bare α-Al2O3(0001), surface Al atom (bonded to 3 O, and to N of the adsorbate; 0.3 Å above the adsorbate-free surface's top heavy atom; one of 2 alike) beside reacted Ta(NMe2)5 (split into C8H24N4Ta (on Al and O) and C2H6N (on Al)), coverage 0.73 per nm² / HSE06 ΔSCF on r2SCAN+rVV10 geometries (remark: its lab check passed, but had no case like this; other products may be lower) / Al 2p3/2 CLS relative to the substrate component: -0.66 eV